Calculated properties

* α-cristobalite SiO2(101) with 4.9 single silanols per nm², band of the O-H stretch of weakly hydrogen-bonded OH bonded to Si (the lower in wavenumber of 2 such; one mode per cell) at the reacting site before the step O-SiMe3* + MoO2Cl2 → O-MoO2Cl* + SiMe3Cl (earlier: SiMe3(NMe2) binds at O-H and loses NMe2 as HNMe2), 1.6 nm² cell: DFT-PBEsol (remark: not checked against measurements) infrared intensity (per cell, field normal to the surface) 11 km/mol
* a-HfO$_{2}$ terminated by OH at an areal density of 6.7 nm⁻², band of the O-H stretch of hydrogen-bonded OH bonded to two Hf (the higher in wavenumber of 2 such; one mode per cell) at the reacting site after the step O-HfCl3* + H2O → O-HfCl2(OH)* + HCl (earlier: HfCl4 binds at O-H and loses Cl as HCl), computational cell 1.2 nm² in area: DFT-PBEsol (remark: not checked against measurements; one small patch, and a learned potential made the glass; the product may have lower forms; rough, from few k-points) infrared intensity (per cell, summed over both in-plane directions) 1400 km/mol
* otherwise H-terminated Si(001)-2×1, band of the twist of BH2 bonded to two Si (one mode per cell) at the reacting site after the step BH3(g) → BH2* + H* (at neighbouring atoms of two dimers in one row (bare Si and bare Si)), computational cell 2.4 nm² in area: rev-vdW-DF2 (remark: not checked against measurements; the product may have lower forms) infrared intensity (per cell, field normal to the surface) 0.0 km/mol